{"compound": "3C-SiC", "system": "Pd substitutional on C, q = +2", "method": "PBEsol (partly with r2SCAN force constants) + T-matrix", "remark": "not checked against measurements; the defect's scattering is probably a little low; a charged defect's resonance can depend on the cell's size; from a small supercell, whose images affect the defect strongly", "f_res,min from the phonon scattering phase shifts, sharp or broad resonance [THz]": 2.4}